Computed values

Formula, Space group, Functional, Result, measured
Sr3Sc4O9, R3, DFT-r2SCAN, density 4.45 g/cm³; energy above competing phases 39 meV/atom; cohesive energy 6.45 eV/atom, -
L10 MnIr, P4/mmm, DFT-r2SCAN, density 15.14 g/cm³; energy above competing phases -132 meV/atom; cohesive energy 5.65 eV/atom; states at Fermi level 0.47 per eV per atom, -
SnNbO4, Cm, DFT-r2SCAN, density 5.76 g/cm³; energy above competing phases 103 meV/atom; cohesive energy 5.81 eV/atom, -
Ag2TiO3 (silver metatitanate), C2/c, DFT-r2SCAN, density 6.48 g/cm³; energy above competing phases 9 meV/atom; cohesive energy 4.89 eV/atom, -
HfW2O8 (hafnium tungstate), C2/m, r²SCAN+rVV10, density 7.17 g/cm³; energy above competing phases 61 meV/atom; cohesive energy 6.89 eV/atom, -
CePa2O7, R-3m, r²SCAN+rVV10, density 8.83 g/cm³; energy above competing phases -1 meV/atom; cohesive energy 7.65 eV/atom, -
calcium-ferrite-type CaGa2O4, -, r²SCAN+rVV10, density 5.68 g/cm³; energy above competing phases -22 meV/atom; cohesive energy 5.34 eV/atom, -
FeSi-type ruthenium monosilicide, -, DFT-r2SCAN, density 8.24 g/cm³; energy above competing phases -77 meV/atom; cohesive energy 6.13 eV/atom, density 8.25 g/cm³ (FeSi type)
Ba2SrUO6, P21/c, DFT-r2SCAN, density 6.63 g/cm³; energy above competing phases -31 meV/atom; cohesive energy 6.18 eV/atom, -
MgHgSe2, Pmn21, r²SCAN+rVV10, density 5.79 g/cm³; energy above competing phases 35 meV/atom; cohesive energy 2.82 eV/atom, -
Sc2GaSi, P21/m, DFT-r2SCAN, density 4.10 g/cm³; energy above competing phases -12 meV/atom; states at Fermi level 0.61 per eV per atom, -
TiNiGa, P-62m, r²SCAN+rVV10, density 7.24 g/cm³; energy above competing phases -33 meV/atom; cohesive energy 4.88 eV/atom; states at Fermi level 0.53 per eV per atom, -
ZrSnO4, Cmmm, r²SCAN+rVV10, density 6.10 g/cm³; energy above competing phases 48 meV/atom; cohesive energy 6.30 eV/atom, -
Hf6CoSb2, P-62m, DFT-r2SCAN, density 12.42 g/cm³; energy above competing phases -48 meV/atom; cohesive energy 5.84 eV/atom; states at Fermi level 0.54 per eV per atom, -
BaZn2O3, Immm, DFT-r2SCAN, density 6.53 g/cm³; energy above competing phases 25 meV/atom, -
Cr3B4, Immm, DFT-PBEsol, density 6.08 g/cm³; energy above competing phases 20 meV/atom; states at Fermi level 0.66 per eV per atom, density 5.76 g/cm³ (theoretical density)
HgBiAs, P3m1, r²SCAN+rVV10, density 9.79 g/cm³; energy above competing phases 84 meV/atom; cohesive energy 2.06 eV/atom; states at Fermi level 0.27 per eV per atom, -
ZrTi2Ga4, I4/mmm, DFT-r2SCAN, density 6.68 g/cm³; energy above competing phases -6 meV/atom; cohesive energy 4.35 eV/atom; states at Fermi level 0.61 per eV per atom, -
Ba2GdO4, I4/mmm, DFT-r2SCAN, density 6.35 g/cm³; energy above competing phases 86 meV/atom; cohesive energy 5.67 eV/atom; states at Fermi level 0.65 per eV per atom, -
stetindite (cerium(IV) orthosilicate), -, DFT-r2SCAN, density 5.06 g/cm³; energy above competing phases 22 meV/atom; cohesive energy 6.68 eV/atom, -
In4Sb3As, P-43m, r²SCAN+rVV10, density 5.66 g/cm³; energy above competing phases 15 meV/atom; cohesive energy 2.98 eV/atom, -
Th5Ge4Te, Immm, r²SCAN+rVV10, density 9.12 g/cm³; energy above competing phases 14 meV/atom; cohesive energy 6.06 eV/atom; states at Fermi level 0.41 per eV per atom, -
Fe3B2, P4/mbm, DFT-r2SCAN, density 7.12 g/cm³; energy above competing phases -4 meV/atom; cohesive energy 5.52 eV/atom; states at Fermi level 0.43 per eV per atom, -
Sr2CoTeO6, P21/c, r²SCAN+U, density 6.02 g/cm³; energy above competing phases -42 meV/atom, -